Computed values

Au1 Ba1 Pd1 Sn2 in No. 129
functional: r2SCAN
Fermi-level DOS including spin-orbit effects: 0.49 per eV per atom